Calculated properties

gaseous Cp, name: cyclopentadienyl radical
functional: G0W0@ωB97X-D3(BJ)//ωB97X-D3(BJ)
remark: not checked against measurements
BE of occupied level 1 (levels counted from the highest, degeneracies grouped): 8.6 eV
BE of occupied level 2 (levels counted from the highest, degeneracies grouped): 8.8 eV
BE of occupied level 3 (levels counted from the highest, degeneracies grouped): 12.2 eV
BE of occupied level 4 (levels counted from the highest, degeneracies grouped): 13.2 eV
BE of occupied level 5 (levels counted from the highest, degeneracies grouped): 13.2 eV
BE of occupied level 6 (levels counted from the highest, degeneracies grouped): 13.5 eV

gaseous Mg(NEtMe)(OH), name: (ethylmethylamido)(hydroxo)magnesium
functional: G0W0@ωB97X-D3(BJ)//ωB97X-D3(BJ)
BE of occupied level 1 (levels counted from the highest, degeneracies grouped): 7.7 eV

gaseous Pt(acac), name: (acetylacetonato)platinum
functional: G0W0@ωB97X-D3(BJ)//ωB97X-D3(BJ)
remark: not checked against measurements
BE of occupied level 1 (levels counted from the highest, degeneracies grouped): 7.5 eV
BE of occupied level 2 (levels counted from the highest, degeneracies grouped): 8.2 eV
BE of occupied level 3 (levels counted from the highest, degeneracies grouped): 8.3 eV
BE of occupied level 4 (levels counted from the highest, degeneracies grouped): 8.5 eV
BE of occupied level 5 (levels counted from the highest, degeneracies grouped): 8.5 eV
BE of occupied level 6 (levels counted from the highest, degeneracies grouped): 8.8 eV

gaseous SiCl2(OH)2, name: dichlorodihydroxysilane
functional: G0W0@ωB97X-D3(BJ)//ωB97X-D3(BJ)
BE of occupied level 1 (levels counted from the highest, degeneracies grouped): 11.9 eV
BE of occupied level 2 (levels counted from the highest, degeneracies grouped): 12.2 eV
BE of occupied level 3 (levels counted from the highest, degeneracies grouped): 12.5 eV
BE of occupied level 4 (levels counted from the highest, degeneracies grouped): 12.9 eV
BE of occupied level 5 (levels counted from the highest, degeneracies grouped): 13.0 eV
BE of occupied level 6 (levels counted from the highest, degeneracies grouped): 13.6 eV

gaseous VO(OMe)2, name: dimethoxooxovanadium
functional: G0W0@ωB97X-D3(BJ)//ωB97X-D3(BJ)
remark: not checked against measurements
BE of occupied level 1 (levels counted from the highest, degeneracies grouped): 8.8 eV
BE of occupied level 2 (levels counted from the highest, degeneracies grouped): 10.9 eV
BE of occupied level 3 (levels counted from the highest, degeneracies grouped): 11.0 eV
BE of occupied level 4 (levels counted from the highest, degeneracies grouped): 11.4 eV
BE of occupied level 5 (levels counted from the highest, degeneracies grouped): 11.7 eV
BE of occupied level 6 (levels counted from the highest, degeneracies grouped): 12.0 eV

gaseous HfF4(NMe3), name: tetrafluoro(trimethylamine)hafnium
functional: G0W0@ωB97X-D3(BJ)//ωB97X-D3(BJ)
remark: not checked against measurements
BE of occupied level 1 (levels counted from the highest, degeneracies grouped): 11.2 eV
BE of occupied level 2 (levels counted from the highest, degeneracies grouped): 13.8 eV
BE of occupied level 3 (levels counted from the highest, degeneracies grouped): 14.1 eV
BE of occupied level 4 (levels counted from the highest, degeneracies grouped): 14.1 eV
BE of occupied level 5 (levels counted from the highest, degeneracies grouped): 14.4 eV
BE of occupied level 6 (levels counted from the highest, degeneracies grouped): 14.7 eV

gaseous InCl2(OSiH3), name: dichloro(siloxo)indium
functional: G0W0@ωB97X-D3(BJ)//ωB97X-D3(BJ)
BE of occupied level 1 (levels counted from the highest, degeneracies grouped): 11.5 eV

gaseous Pd(O2CH)2, name: bis(formato)palladium
functional: G0W0@ωB97X-D3(BJ)//ωB97X-D3(BJ)
remark: not checked against measurements
BE of occupied level 1 (levels counted from the highest, degeneracies grouped): 10.3 eV
BE of occupied level 2 (levels counted from the highest, degeneracies grouped): 10.5 eV
BE of occupied level 3 (levels counted from the highest, degeneracies grouped): 10.9 eV
BE of occupied level 4 (levels counted from the highest, degeneracies grouped): 11.6 eV
BE of occupied level 5 (levels counted from the highest, degeneracies grouped): 11.7 eV
BE of occupied level 6 (levels counted from the highest, degeneracies grouped): 12.1 eV

gaseous MoMeF2, name: difluoro(methyl)molybdenum
functional: G0W0@ωB97X-D3(BJ)//ωB97X-D3(BJ)
remark: not checked against measurements
BE of occupied level 1 (levels counted from the highest, degeneracies grouped): 8.9 eV
BE of occupied level 2 (levels counted from the highest, degeneracies grouped): 9.2 eV
BE of occupied level 3 (levels counted from the highest, degeneracies grouped): 9.4 eV
BE of occupied level 4 (levels counted from the highest, degeneracies grouped): 11.0 eV
BE of occupied level 5 (levels counted from the highest, degeneracies grouped): 11.4 eV
BE of occupied level 6 (levels counted from the highest, degeneracies grouped): 14.4 eV

gaseous SbMe2(NCO), name: (isocyanato)dimethylantimony
functional: G0W0@ωB97X-D3(BJ)//ωB97X-D3(BJ)
BE of occupied level 1 (levels counted from the highest, degeneracies grouped): 9.2 eV

gaseous CaI2, name: calcium diiodide
functional: G0W0@ωB97X-D3(BJ)//ωB97X-D3(BJ)
BE of occupied level 1 (levels counted from the highest, degeneracies grouped): 9.6 eV

gaseous ZrCp(OH)2, name: (cyclopentadienyl)dihydroxozirconium
functional: G0W0@ωB97X-D3(BJ)//ωB97X-D3(BJ)
remark: not checked against measurements
BE of occupied level 1 (levels counted from the highest, degeneracies grouped): 5.9 eV
BE of occupied level 2 (levels counted from the highest, degeneracies grouped): 9.0 eV
BE of occupied level 3 (levels counted from the highest, degeneracies grouped): 9.2 eV
BE of occupied level 4 (levels counted from the highest, degeneracies grouped): 11.0 eV
BE of occupied level 5 (levels counted from the highest, degeneracies grouped): 11.3 eV
BE of occupied level 6 (levels counted from the highest, degeneracies grouped): 11.5 eV

gaseous WO2H, name: hydridodioxotungsten
functional: G0W0@ωB97X-D3(BJ)//ωB97X-D3(BJ)
remark: not checked against measurements
BE of occupied level 1 (levels counted from the highest, degeneracies grouped): 9.4 eV
BE of occupied level 2 (levels counted from the highest, degeneracies grouped): 11.7 eV
BE of occupied level 3 (levels counted from the highest, degeneracies grouped): 12.3 eV
BE of occupied level 4 (levels counted from the highest, degeneracies grouped): 12.5 eV
BE of occupied level 5 (levels counted from the highest, degeneracies grouped): 13.1 eV
BE of occupied level 6 (levels counted from the highest, degeneracies grouped): 13.6 eV

gaseous MnCp(NH2), name: amido(cyclopentadienyl)manganese
functional: G0W0@ωB97X-D3(BJ)//ωB97X-D3(BJ)
remark: not checked against measurements
BE of occupied level 1 (levels counted from the highest, degeneracies grouped): 7.5 eV
BE of occupied level 2 (levels counted from the highest, degeneracies grouped): 8.2 eV
BE of occupied level 3 (levels counted from the highest, degeneracies grouped): 8.6 eV
BE of occupied level 4 (levels counted from the highest, degeneracies grouped): 8.9 eV
BE of occupied level 5 (levels counted from the highest, degeneracies grouped): 9.0 eV
BE of occupied level 6 (levels counted from the highest, degeneracies grouped): 9.8 eV

gaseous BH(NMe2), name: (dimethylamido)hydridoboron
functional: G0W0@ωB97X-D3(BJ)//ωB97X-D3(BJ)
remark: not checked against measurements
BE of occupied level 1 (levels counted from the highest, degeneracies grouped): 7.8 eV
BE of occupied level 2 (levels counted from the highest, degeneracies grouped): 10.1 eV
BE of occupied level 3 (levels counted from the highest, degeneracies grouped): 13.1 eV
BE of occupied level 4 (levels counted from the highest, degeneracies grouped): 13.4 eV
BE of occupied level 5 (levels counted from the highest, degeneracies grouped): 13.7 eV
BE of occupied level 6 (levels counted from the highest, degeneracies grouped): 14.4 eV

gaseous MgCp(CF3), name: (cyclopentadienyl)(trifluoromethyl)magnesium
functional: G0W0@ωB97X-D3(BJ)//ωB97X-D3(BJ)
BE of occupied level 1 (levels counted from the highest, degeneracies grouped): 9.5 eV